| Crystal | Space group | Functional | Maximum ρλ over the transport axes [×10⁻¹⁶ Ω m²] |
|---|---|---|---|
| rhombohedral GaMn$_2$C | R3m, No. 160 | DFT (r2SCAN) | 21.8 |